First-principles data

1. Mn₃Nb₂Pt in R3̄m, #166: DFT-r2SCAN mean spins with what they induce (Mn) 2.69 μB
2. F₃ORbV in Pbam, #55: r2SCAN+U mean spins with what they induce (V) 1 μB
3. La8CoNi2Rh in P2/m: DFT-r2SCAN mean spins with what they induce (Co) 0.41 μB
4. As₃Mn in Pnma, #62: DFT-r2SCAN mean spins with what they induce (Mn) 3.57 μB
5. Sc2MnSi2 in C2/m: DFT-r2SCAN mean spins with what they induce (Mn) 2.71 μB
6. Al₁₂Fe in Im3̄, #204: DFT-r2SCAN mean spins with what they induce (Fe) 0.93 μB
7. MgCrV(PO4)2F2 in P1: r2SCAN+U mean spins with what they induce (Cr) 3 μB, mean spins with what they induce (V) 2 μB
8. CsCuInO₁₈P₆ in P1̄, #2: r2SCAN+U mean spins with what they induce (Cu) 1 μB
9. gadolinium aluminate in R3̄c, #167: DFT-r2SCAN mean spins with what they induce (Gd) 7 μB
10. Cr₂Na₂S₆Ti in C2/m, #12: DFT-r2SCAN mean spins with what they induce (Cr) 3 μB
11. Ca₂MoO₆Sn in P2₁/c, #14: DFT-r2SCAN mean spins with what they induce (Mo) 2 μB
12. CrF₆KPb in P3̄1c, #163: r2SCAN+U mean spins with what they induce (Cr) 3 μB
13. Ba₂O₉P₂V in C2/c, #15: r2SCAN+U mean spins with what they induce (V) 1 μB
14. LuMnRbTe₃ in Cmcm, #63: DFT-r2SCAN mean spins with what they induce (Mn) 4.89 μB
15. Cl₇RbTi₂ in P2₁/m, #11: r2SCAN+U+rVV10 mean spins with what they induce (Ti) 1 μB
16. As₂BaNi₂O₈ in R3̄, #148: r2SCAN+U mean spins with what they induce (Ni) 2 μB
17. B₂FeTa₂ in Immm, #71: DFT-r2SCAN mean spins with what they induce (Fe) 2.02 μB
18. CuO₇Se₂V in P2₁/c, #14: r2SCAN+rVV10 mean spins with what they induce (Cu) 1 μB, mean spins with what they induce (V) 1 μB
19. O₄TiV in P2/c, #13: r2SCAN+U mean spins with what they induce (V) 1 μB
20. CsK2PdF6 in P21/c: DFT-r2SCAN mean spins with what they induce (Pd) 1 μB
21. CaCl₈CsFe₂ in C2/m, #12: DFT-r2SCAN mean spins with what they induce (Fe) 4.49 μB
22. BaBiCr2O8 in C2/m: DFT-r2SCAN mean spins with what they induce (Cr) 0.50 μB
23. Br₆CrY in C2, #5: r2SCAN+U+rVV10 mean spins with what they induce (Cr) 3 μB
24. AgF₁₀Sr₄ in R3̄m, #166: DFT-r2SCAN mean spins with what they induce (Ag) 1 μB
25. indium manganite in P6₃/mmc, #194: DFT-r2SCAN mean spins with what they induce (Mn) 3.81 μB
26. Pd3Pt2Au in P4/mmm: DFT-r2SCAN mean spins with what they induce (Pt) 0.50 μB
27. InRu₃V₂ in P4/mmm, #123: DFT-r2SCAN mean spins with what they induce (V) 0.37 μB
28. CoCr₂Ir₅ in Amm2, #38: DFT-r2SCAN mean spins with what they induce (Co) 2.11 μB
29. Ba2Fe2Si2C in C2/m: DFT-r2SCAN mean spins with what they induce (Fe) 1.54 μB
30. Cu₃Ni₂ in R3̄m, #166: DFT-r2SCAN mean spins with what they induce (Ni) 0.34 μB
31. Ag₂Br₉CrRb₃ in P3̄m1, #164: DFT-r2SCAN mean spins with what they induce (Cr) 3.94 μB
32. CrInMgS₄ in Imma, #74: DFT-r2SCAN mean spins with what they induce (Cr) 3 μB